HSE06 ΔSCF on r2SCAN+rVV10 geometries run on α-cristobalite SiO2(101) with 4.9 single silanols per nm², surface O atom (bonded to H and Si, and to Hf of the adsorbate; level with the adsorbate-free surface's top heavy atom) beside the adsorbed product of the step O-Hf(C5H5)(NMe2)2* + H2O → O-Hf(NMe2)2(OH)* + CpH (earlier: HfCp(NMe2)3 binds at O-H and loses NMe2 as HNMe2), coverage 0.61 per nm² (remark: its lab check passed, but had no case like this; the product may have lower forms) finished: O 1s XPS peak position on a binding-energy scale zeroed at the adsorbate-free surface's vacuum level and calibrated with one measured line = 539.35 eV, O 1s core-level shift with respect to the substrate line = 1.40 eV
scalar-relativistic ωB97M-V run on an isolated pair of neutral In and Xe atoms, lowest electronic state found, relative to the separate atoms (remark: not checked against measurements) finished: pair interaction energy at an interatomic distance of 2.4 Å = 2.307 eV, pair interaction energy at an interatomic distance of 2.6 Å = 1.183 eV, pair interaction energy at an interatomic distance of 2.8 Å = 0.578 eV, pair interaction energy at an interatomic distance of 3 Å = 0.255 eV, pair interaction energy at an interatomic distance of 3.25 Å = 0.060 eV, pair interaction energy at an interatomic distance of 3.5 Å = -0.019 eV
r2SCAN molecular dynamics run on clean Pt(111), one impact of a neutral 14.3 eV Xe atom, incidence angle 45° from the surface normal, impact parameters 1.63 and 1.95 Å to two top-layer Pt atoms, slab at 0 K (remark: one trajectory, not a mean) finished: final kinetic energy of the remaining atoms after 315 fs = 2.54 eV, potential energy change at the end of the simulation (315 fs) = 2.55 eV, energy extracted by the damping forces emulating the rest of the solid over the whole 315 fs run = 2.75 eV
rev-vdW-DF2 run on surface-bound SiH₂N(CH₃)₂ on silicon-terminated NiSi₂(111) (remark: this method missed its lab check) finished: ΔEf [CH₄(g)/NH₃(g)/SiH₄(g)/H₂(g) reference] = 0.53 eV
r2SCAN+rVV10 run on tetragonal (P42/nmc) ZrO2 with uncompensated vacancies on 1.56% of the O sites, clamped to the polar phase's (001) plane at -2% biaxial strain, in its own lowest orientation, Zr32O63 cell finished: average Bader charge of Zr = 2.66 e, average Bader charge of O = -1.35 e
DFT (PBEsol) run on GaN (wurtzite), Sc content 41.7% of cation sites, (0001) monodomain film, in-plane biaxial strain +3%, a single quasi-random Ga₂₈Sc₂₀N₄₈ configuration (remark: the same calculation in r2SCAN+rVV10 missed its lab check) finished: out-of-plane d33,f of a substrate-clamped film = 26.90 pm/V
rev-vdW-DF2 run on elementary step OOH* + * → OH* + O* on Cu(111) (remark: not checked against measurements) finished: ΔrE for separately adsorbed species = -2.58 eV
r2SCAN meta-GGA run on underdense amorphous InGaZnO₄ of density 5.24 g/cm³, Ga atom (bonded to 4 O; 3.80 Å from the defect) at an O vacancy holding one H (charge -1; as H on metal; the missing O was bonded to 1 Ga and 2 Zn; nearest metals Zn at 1.3 Å, Zn at 1.6 Å, Ga at 1.7 Å, In at 3.1 Å and Zn at 3.5 Å) (remark: not checked against measurements; a learned potential made the glass; metals trap two of the electrons, and in HSE06 such forms are almost never as stable as charge +1; without the cell's charged background, about 0.2 eV higher per unit of positive charge; with the core hole its sign may differ) finished: Ga 1s binding energy shift in the initial-state approximation, relative to the Ga mean in the pristine film = -0.10 eV, ΔEB(Ga 1s, initial state) with respect to the same site in the defect-free cell = 0.12 eV
r2SCAN meta-GGA run on Re₂Al in I4/mmm, #139, off-center substitutional O at the Re site (remark: not checked against measurements) finished: ΔEf relative to the most stable O site (Re-rich limit set by E_f = 0 for a native defect) = 1.64 eV, ΔEf relative to the most stable O site (Al-rich limit set by E_f = 0 for a native defect) = 0.73 eV, formation energy relative to the most stable O site, at the midpoint of the chemical potential range = 1.18 eV
ωB97M-V//ωB97X-D3(BJ) run on gaseous Mo(CO)3⁺, doublet, cation of: tricarbonylmolybdenum finished: electronic energy of the quartet relative to the doublet = 0.16 eV
DFT (PBEsol) run on c-boron nitride, H interstitial (Hᵢ), charge-neutral, 1 unpaired spin (remark: from a small supercell, whose images affect the defect strongly) finished: H–N distance (2nd to 4th nearest N atoms) = 2.04 Å, bond-stretching force constant between hydrogen and each of its 2nd to 4th closest nitrogen atoms = 2.8 eV/Å²
optB88-vdW//rev-vdW-DF2 run on decomposition of chemisorbed or physisorbed AlHF to surface-bound AlF and H on Al/Ir-terminated IrAl(110) (remark: this method puts whole depositions too far uphill; a bond is so stretched that an adsorbate may be little more than its pieces) finished: ΔrE for separately adsorbed species = -0.15 eV
r2SCAN+rVV10 run on Hf(MeCp)2Me(OMe) adsorbed on hydroxylated monoclinic ZrO2(-111), with 4.5 bridging OH per nm², associative (non-dissociative) adsorption at 0.75 nm⁻² finished: shortest Hf-O bond length between adsorbate and surface = 2.26 Å, shortest O-Zr bond length between adsorbate and surface = 2.24 Å, largest change in Hf-O bond length on adsorption = 0.285 Å, largest change in Hf-C bond length on adsorption = 0.131 Å, largest change in C-O bond length on adsorption = 0.029 Å
ωB97X-D3(BJ) run on gaseous Al(CH3)2 finished: permanent dipole moment = 0.54 D
HSE06 on r2SCAN geometries run on a-In–Ga–Zn–O with cation ratio In:Ga:Zn = 1:3:6, O atom (bonded to 2 In, 1 Ga and 1 Zn; 2.69 Å from the defect) at interstitial H (charge -1; as H on metal; nearest metals Zn at 1.7 Å, In at 1.8 Å, In at 2.7 Å, Zn at 3.3 Å and In at 3.4 Å) (remark: such values missed their lab check; a learned potential made the glass; usually not the lowest form at this charge) finished: ¹⁷O C_Q = -1.44 MHz
ωB97X-D3(BJ) run on the gas-phase protolysis Rh(C2H4)2Cp + HCOOH → Rh(C2H4)2(HCOO) + CpH finished: ΔS of reaction at 1 bar and 298 K = 5.6 J/(mol K), vibrational zero-point term in ΔrH = -4.7 kJ/mol
HSE06 on r2SCAN geometries run on Ga₂O₃ in the amorphous phase, H atom (neighbours Ga at 1.60 Å (which has 4 O), Ga at 2.13 Å (4 O); nearest O at 2.39 and 2.53 Å) at an O vacancy holding one H (charge -1; as H on metal; the missing O was bonded to 3 Ga; nearest metals Ga at 1.7 Å, Ga at 1.8 Å, Ga at 2.5 Å, Ga at 3.0 Å and Ga at 3.7 Å) (remark: such values missed their lab check, which had only other elements; a learned potential made the glass; metals trap two of the electrons, and in HSE06 such forms are almost never as stable as charge +1) finished: quadrupolar coupling C_Q(²H) = 0.064 MHz, η (EFG) = 0.26
a collision-limit estimate on ωB97M(2)//PBE0-D3(BJ) run on gas-phase reaction Si(allyl)H3 → SiH3 + allyl (remark: not checked against measurements) finished: log10 of an upper bound on the high-pressure rate constant in s⁻¹ at 200 °C = -15.9, log10 of an upper bound on the high-pressure rate constant in s⁻¹ at 300 °C = -10.0, log10 of an upper bound on the high-pressure rate constant in s⁻¹ at 400 °C = -5.9
PBE0-D3(BJ)//ωB97X-D3(BJ) run on electron-attachment-induced fragmentation of vapor-phase WOI into WO⁻ and neutral I (remark: not checked against measurements; includes a large, rough spin-orbit shift) finished: thermochemical onset at 0 K = 2.31 eV
r2SCAN+rVV10//rev-vdW-DF2 run on Br/C54-TiSi₂(111) (Si-terminated, 18.4 preadsorbed Si/nm²), lateral cell area: 1.36 nm² (remark: the same calculation in rev-vdW-DF2 missed its lab check on clean surfaces; the surface itself rearranges; the layer rearranges into a lower form than its reference; an adsorbed state may be short-lived; the layer is metastable) finished: energy of adsorption (negative = exothermic) = -3.60 eV, ΔE_ads relative to the clean surface (positive = weaker adsorption) = -0.70 eV
DFT (PBEsol) run on GaN (wurtzite), Be content 16.7% and Si content 16.7% of cation sites, 0 GPa, Ga₃₂Be₈Si₈N₄₈ quasirandom supercell, single configuration (remark: not checked against measurements) finished: thickness-extensional coupling factor squared, k_t² = 1.1 %
DFT (PBEsol) run on supported cluster of 6 antimony atoms on bare β-Mo₂N(001), unreacted on the surface (remark: the same calculation in r2SCAN+rVV10 missed its lab check) finished: energy of the heaped or upright form less the flat-lying form = 1.63 eV
RPBE on rescaled r2SCAN geometries run on RhAl in Pm-3m, free-standing 1.04 nm thick (100) film, 7 atomic layers, both faces Al-terminated (remark: the relaxation wasn't fully converged; functionals differ widely on its moments) finished: density of states at the Fermi level = 0.737 states/(eV atom)
r2SCAN+rVV10 run on a free-standing (001) film of 8 cation layers cut from polar orthorhombic (Pca21) Hf0.5Zr0.5O2, polar axis c, Hf and Zr in alternate planes, with 1 × (F⁻ added on the positive face and O replaced by F on the negative face) per 26 Å² cell (remark: the same calculation in HSE06 missed its lab check; the k-mesh can miss a band edge) finished: ionisation potential from the bulk valence band maximum at the positively polarised face = 6.80 eV, ionisation energy from the bulk band edge (polarisation's negative face) = 7.57 eV
HSE06 hybrid DFT run on WC-type niobium mononitride, relaxed using the r2SCAN functional (remark: its Fermi surface is small, so slight doping could change this greatly) finished: average Fermi velocity = 4.70 ×10⁵ m/s
r2SCAN+rVV10 run on a shorted capacitor of polar (Pca21) Hf0.5Zr0.5O2 (111) between Ru(0001) electrodes, 6 cation planes thick, ordered alloy, at +2% biaxial strain, hcp Ru strained to fit the film, abrupt single-domain model, polarization counted from cubic fluorite (remark: the same calculation in HSE06 missed its lab check) finished: n-type SBH (polarization away from the interface) = 1.85 eV, electron barrier height for polarization directed toward the interface = 2.03 eV, p-type Schottky barrier with polarisation pointing away from the interface = 2.67 eV, p-type SBH (polarization into the interface) = 2.48 eV
BEEF-vdW on rev-vdW-DF2 geometries run on bare monoclinic HfO2(-111), ordered monolayer of the alcohol C12H26O (R-OH → RO* + H*, R = dodecyl, H* on a surface anion), 2.29 molecules per nm², 1 per cell (remark: not checked against measurements) finished: energy of reaction per attached molecule starting from the unfunctionalised substrate and the gas (negative if downhill) = -1.95 eV
r2SCAN-D4//ωB97X-D3(BJ) run on gaseous RhCl2(NH2), name: amidodichlororhodium (remark: not checked against measurements; a ground state's spin is unsure) finished: vertical IE = 8.74 eV, adiabatic ionisation potential (AIP) = 8.69 eV, EA_v = 1.87 eV, adiabatic electron affinity (EA_a) = 2.82 eV
PBEsol (partly with r2SCAN force constants) + T-matrix and Boltzmann transport run on beta-Si3N4 in P63/m, Sn on Si's site, neutral, 1e20 defects/cm³ (remark: the same calculation in r2SCAN missed its lab check; this method makes the pure crystal's conductivity far too high) finished: average inverse relaxation time for phonon-defect scattering at 2 THz (mass term only) = 2.2 ns⁻¹, average inverse relaxation time for phonon-defect scattering at 3 THz (mass term only) = 20 ns⁻¹, average inverse relaxation time for phonon-defect scattering at 4 THz (mass term only) = 85 ns⁻¹, average inverse relaxation time for phonon-defect scattering at 6 THz (mass term only) = 160 ns⁻¹, average inverse relaxation time for phonon-defect scattering at 8 THz (mass term only) = 80 ns⁻¹, average inverse relaxation time for phonon-defect scattering at 12 THz (mass term only) = 61 ns⁻¹
CCSD(T)//ωB97X-D3(BJ) run on BCl(NH₃) + Cl⁻ channel of DEA to gaseous BCl₂(NH₃) (remark: not checked against measurements) finished: thermochemical onset at 0 K = 0.68 eV
transition-state theory on r2SCAN+rVV10 run on AlN(0001) slab in which three of every four top aluminum atoms carry NH₂ and the fourth carries NH₃, reaction RuCpEt(CO)2 → Ru(C5H5)Et(CO)* + CO (RuCpEt(CO)2 = dicarbonyl(cyclopentadienyl)(ethyl)ruthenium), A = 1.00 nm², P = 10 Pa (remark: this method missed its lab check on sticking probabilities; a lower path may exist; the polar slab has an unscreened field) finished: activation energy for reaction out of the adsorbed state from the Arrhenius equation at 250 °C = 2.20 eV, log10 of the frequency factor for reaction of the adsorbed molecule in s⁻¹ at 250 °C = 13.8, log10(k/s⁻¹) from the adsorbed state at 250 °C = -7.4, log10 of the rate constant of the reverse reaction in s⁻¹ at 250 °C = 7.5, log10 of the reaction probability at 250 °C = -19.8
LAK on r2SCAN geometries run on amorphous In-Ga-O with In:Ga = 3:1, In atom (bonded to 5 O at 2.05 to 2.30 Å), non-defective cell, melt-quench realization 4 (remark: such values missed their lab check, which had only other elements; a learned potential made the glass) finished: quadrupole coupling constant C_Q of ¹¹⁵In = -147 MHz